Simulation summary

VCaO$_{3}$, (100)-cut slab, about 8 Å thick, with S for the outermost O by PBEsol → work function 4.80 eV